First-principles data

formula & space group & system & functional & remark & result \\
\hline
InGaZnO4 & P2/m & (Si_Ga–V_O) defect complex, Ga and Zn ordered in rows, charge +1, on the O site with 2 Ga at 1.88 to 2.15 Å and 2 Zn at 1.97 Å, atom: Ga with 4 O at 1.93 to 2.49 Å, 1.6 Å from the defect & HSE06 ΔSCF on r²SCAN geometries & such values missed their lab check, which had only other elements & core-level Ga 2p binding-energy shift (relative to the perfect crystal) -0.02 eV \\
alpha-quartz SiO2 & P3221 & interstitial Fe, net spin 3 μB at charge +1 and 4 μB at charge 0, in a metastable form at charge +1 & HSE06 & one vibration describes it poorly; such values missed their lab check & Huang Rhys factor (charge +1, from the geometry of charge 0) 76; effective phonon energy (charge +1, along the +1/0 configuration coordinate) 43 meV; effective phonon energy (charge 0, along the +1/0 configuration coordinate) 21 meV; emission width at 0 K (hole capture at charge 0) 0.53 eV \\